{"formula": "cassiterite (O2Sn)", "case": "Ru_Sn defect, total spin moment of 3 μB in the +1 charge state and 2 μB in the 0 charge state", "xc": "DD-r2SCAN", "remark": "such values missed their lab check", "emission width at 0 K (electron capture at charge +1) [eV]": 0.48, "emission width at 0 K (hole capture at charge 0) [eV]": 0.47}
{"formula": "zero-bias junction of FE Hf0.5Zr0.5O2(001) (Pca2_1) with O-terminated RuO2(100) on both sides", "case": "8 cation planes thick, ordered alloy, rutile RuO2 strained to fit the film, abrupt single-domain model, polarization counted from cubic fluorite, with 1 O added for each outermost cation at its top interface, at the bottom electrode", "xc": "spin-polarized r2SCAN+rVV10 on geometries relaxed without spin", "remark": "the same calculation in r2SCAN+rVV10 missed its lab check; carriers spilled into the film in r2SCAN+rVV10, so barriers and fields reflect a pinned band edge, not the interface; sensitive to spin; includes any change in the interface's bonding", "change in the electron barrier on polarization switching (pointing away from the electrode minus toward it) [eV]": 1.74}
{"formula": "cubic BN", "sg": "F-43m, No. 216", "case": "Ca_B defect", "xc": "DD-RSH-CAM", "remark": "this charge state isn't settled", "distance from the Ca atom to its nearest neighbour, N (charge -1) [Å]": 1.94, "displacement of the Ca atom from the lattice site (charge -1) [Å]": 0.03}
{"formula": "Rh(111)-supported Pd5 cluster", "case": "lowest-energy geometry found, no chemical reaction with the support", "xc": "r2SCAN+rVV10", "remark": "this method missed its lab check; the program warned about an electronic state; the slab's magnetism may be an artefact", "binding energy per atom against isolated adatoms (positive if bound) [eV]": 0.40, "binding energy per atom against free atoms (positive if bound) [eV]": 4.11, "energy to split into adsorbed clusters of 3 and 2 atoms [eV]": 0.89}
{"formula": "the reaction CH3CNCH(CH2)CH2* → CH2CH(CH2)N* + CH3C* on Al-terminated NiAl(100)", "xc": "r2SCAN+rVV10//rev-vdW-DF2", "remark": "not checked against measurements", "reaction energy (each species adsorbed separately) [eV]": -0.71}
{"formula": "N vacancy with added H near the interface of Si3N4 on the polar faces of GaN", "case": "interface 2, GaN (000-1) (N face)/amorphous Si3N4, d = 1.4 Å into the Si3N4", "xc": "hybrid DFT (HSE06)", "remark": "one site in one model; not checked against measurements", "binding energy (positive if bound) relative to interstitial H 1.8 Å into the amorphous Si3N4 (Fermi level at the CBM of GaN) [eV]": 0.03}
{"formula": "orthorhombic Si2Ti", "sg": "Cmcm, No. 63", "case": "C49 (a < c < b), tension along [010] with the remaining stresses relaxed", "xc": "DFT (r2SCAN)", "transverse strain (along [100], at 15% tensile strain) [%]": -2.3, "transverse strain (along [100], at 17.5% tensile strain) [%]": -2.6, "transverse strain (along [100], at 20% tensile strain) [%]": -2.8, "transverse strain (along [100], at 22.5% tensile strain) [%]": -3.1, "transverse strain (along [100], at 23.8% tensile strain) [%]": -3.1, "transverse strain (along [100], at 25% tensile strain) [%]": -3.2}
{"formula": "(101)-oriented α-cristobalite SiO2 with surface concentrations of 2.4 × 10¹⁴ OSi(CH3)3/cm² and 2.4 × 10¹⁴ OH/cm²", "case": "Si atom (in Cl2Si; bonded to 2 Cl, and to C and Si of the surface) of reacted SiCl2 (turned into CH3Cl2Si (with CH3 from the slab, on Si)), coverage = 0.61/nm2", "xc": "PBEsol ΔSCF on r2SCAN+rVV10 geometries", "remark": "not checked against measurements; one of several forms of this termination; other products may be lower", "core-level Si 2p3/2 binding-energy shift (relative to Si bonded to 2 Cl in gaseous SiCl2) [eV]": -2.89}
{"formula": "outward hydrogen transport at the (100)-oriented molybdenum surface", "case": "1.3 H atoms/nm², from the most stable subsurface site within 2.15 Å of the surface to the most stable surface site", "xc": "rev-vdW-DF2", "remark": "this method missed its lab check", "overall barrier (without zero-point energy) [eV]": 0.11}
{"formula": "cubic CTa", "sg": "Fm-3m, No. 225", "case": "S_i diffusion, at the energy minimum S displaces one C atom and sits on its lattice site", "xc": "r2SCAN+rVV10 + harmonic transition-state theory on rescaled r2SCAN geometries and vibrations", "remark": "not checked against measurements; the small cell strains the interstitial, raising its energy; the small cell strains the saddle, raising its energy; most of the impurity would be trapped at vacancies, so a measured diffusivity would be lower", "log10 of the diffusivity in m²/s (100 °C)": -48.5, "log10 of the diffusivity in m²/s (400 °C)": -30.1, "log10 of the diffusivity in m²/s (800 °C)": -21.6, "activation energy of diffusion (Arrhenius slope at 400 °C) [eV]": 3.05, "log10 of the diffusion prefactor D0 in m²/s (400 °C)": -7.3}
{"formula": "indium zinc oxide (amorphous, 1 In per 3 Zn)", "case": "O atom (bonded to 1 In and 4 Zn at 1.96 to 2.52 Å), non-defective cell, melt-quench realization 5", "xc": "r2SCAN with semicore states", "remark": "such values missed their lab check; a learned potential made the glass", "quadrupole coupling C_Q of ¹⁷O [MHz]": -0.87}
{"formula": "single adatom of Co on Cu(111) with one quarter of its top-layer sites taken by Ti", "xc": "transition-state theory on r2SCAN+rVV10", "remark": "not checked against measurements; the adatom is metastable, as it's lower once it enters or rearranges the surface; functionals disagree on its spin; the added element's arrangement is assumed", "rate per path of hopping in the easiest direction (25 °C) [s⁻¹]": 1.5e+09, "rate per path of hopping in the easiest direction (100 °C) [s⁻¹]": 6.5e+09, "rate per path of hopping in the easiest direction (250 °C) [s⁻¹]": 3.4e+10, "rate per path of hopping in the easiest direction (400 °C) [s⁻¹]": 8.7e+10}
{"formula": "hydroxylated α-Al2O3(0001) surface with 15.3 bridging OH groups per nm²", "case": "C atom (in a molecule with no bond to the surface; bonded to 2 H, N and C; one of 4 alike) of intact adsorbed Hf(NEtMe)4, coverage = 0.73/nm2", "xc": "HSE06 ΔSCF on r2SCAN+rVV10 geometries", "remark": "not checked against measurements", "core-level C 1s binding-energy shift (relative to C bonded to 2 H, N and C in gaseous Hf(NEtMe)4) [eV]": -0.73}
{"formula": "H_Co in CoSi2(110) (Co/Si-terminated, site depth 1.9 Å)", "case": "H against the vacancy wall, formation of the vacancy counted", "xc": "r2SCAN+rVV10 on rescaled rev-vdW-DF2 geometries", "remark": "the same calculation in rev-vdW-DF2 missed its lab check on pure metals", "substitution energy (H taken from gaseous ½ H2, Co returned to ferromagnetic solid Co) [eV]": 2.29, "segregation energy (from the like site 3.8 Å deep, negative if this site is favored) [eV]": -0.10}
{"formula": "amorphous multicomponent oxide with In, Ga and Zn cations in a mole ratio of 2:1:3", "case": "O atom (neighbours Ga at 1.86 Å (which has 4 O), Zn at 1.89 Å (4 O), In at 2.15 Å (6 O)), quenched, defect-free, sample ID 6, 1 eV broadening applied, energy calibrant: measured ZnO peak", "xc": "r2SCAN with half a core hole", "remark": "not checked against measurements; a learned potential made the glass", "peak cross-section of the O K-edge absorption (1st of 2 peaks) [Mb]": 1.17, "peak cross-section of the O K-edge absorption (2nd of 2 peaks) [Mb]": 1.22}
{"formula": "monoclinic (P21/c) ZrO2 with Ho on 6.25% of the cation sites and compensating vacancies on 1.56% of the O sites", "case": "stress-free, one quasi-random Zr30Ho2O63 cell", "xc": "r2SCAN+rVV10", "remark": "not checked against measurements", "Hill bulk modulus [GPa]": 181, "Hill shear modulus [GPa]": 87}
{"formula": "the reaction MoF5* + H* → MoF4* + HF* on Si-terminated Mo5Si3(110)", "xc": "harmonic transition-state theory on RPBE//rev-vdW-DF2", "remark": "a much lower path may exist", "log10 of the forward rate constant in s⁻¹ (200 °C, per site at unit coverages)": -10.4, "log10 of the forward rate constant in s⁻¹ (300 °C, per site at unit coverages)": -6.2, "log10 of the forward rate constant in s⁻¹ (400 °C, per site at unit coverages)": -3.3, "log10 of the backward rate constant in s⁻¹ (300 °C, per site at unit coverages)": -0.1}
{"formula": "a single Rh adatom on bare monoclinic ZrO2(-111)", "case": "unreacted with the surface", "xc": "r2SCAN+rVV10", "remark": "this method missed its lab check; rests on an intact structure that is metastable against reacting with the surface", "binding energy against the free atom (positive if bound) [eV]": 2.71}
{"formula": "amorphous multicomponent oxide with In, Ga and Zn cations in a mole ratio of 1:3:2", "case": "Ga atom (bonded to 5 O; to 4 O without the defect; 3.44 Å from the defect) at an O vacancy holding one H (charge +1; as H on metal; the missing O was bonded to 3 Ga; nearest metals Ga at 1.8 Å, Ga at 1.8 Å, Ga at 3.3 Å, Ga at 3.4 Å and Ga at 3.4 Å)", "xc": "DFT (r2SCAN)", "remark": "not checked against measurements; a learned potential made the glass; without the cell's charged background, about 0.2 eV higher per unit of positive charge; with the core hole its sign may differ", "initial-state Ga 1s binding-energy shift (relative to its element's mean in the defect-free film) [eV]": -0.61, "initial-state Ga 1s binding-energy shift (relative to the same atom without the defect) [eV]": -0.59}
{"formula": "V_Ge near the HfO2/Ge(001) interface", "case": "on the Ge side, 7.5 Å from interface 1 (HfO2 on the top (001) face of Ge), site with 4 Ge nearest neighbors", "xc": "DFT (r2SCAN)", "remark": "one site in one model; includes a wider rearrangement of the stack; a nearby site is lower; a lower state of another sort isn't counted; not converged with the cell's size; the same calculation in HSE06 missed its lab check", "effective correlation energy U (charge 0) [eV]": 0.47}
{"formula": "hexagonal Si2V", "sg": "P6_222, No. 180", "case": "Br at a vacancy trap on the Si sublattice, Br with 5 V and 9 Si neighbors", "xc": "DFT (r2SCAN)", "shortest Br-V distance [Å]": 2.48, "shortest Br-Si distance [Å]": 2.65, "distance of Br from the nearest ideal Si site (a vacated one) [Å]": 0.04}
{"formula": "monolayer H-MoTe2 on a polar monolayer of α-In2Se3-type Ga2Te3", "case": "2×2 on √3×√3 cells, rotated by 30°, the polar layer strained to fit, the polar layer's dipole away from H-MoTe2, which lies on its sixfold side", "xc": "rev-vdW-DF2", "remark": "not checked against measurements; rough, as the gap is nearly or fully closed", "valence band maximum relative to the vacuum above [eV]": -5.025, "conduction band minimum relative to the vacuum above [eV]": -4.988}
{"formula": "substitutional N on the O site plus added H near the a-SiO2/a-InGaZnO4 heterointerface (interface model 2)", "case": "a-InGaZnO4 side of interface 1, d = 1.5 Å", "xc": "hybrid DFT (HSE06)", "remark": "one site in one model; the passivant doesn't stay bonded at the defect", "net spin moment (charge state +5) [μB]": 1, "largest Hirshfeld spin of one atom, on N (charge state +5) [μB]": 0.58}
{"formula": "wurtzite AlN", "case": "Si_Al-O_N associate, charge -1, spin 1/2, about Cs symmetry, nucleus: O with 3 Al at 1.75 to 1.82 Å, part of the defect, 2.73 Å from the atom with the most spin", "xc": "hybrid DFT (HSE06)", "net p spin on the atom (in its PAW sphere) [electrons]": 0.011}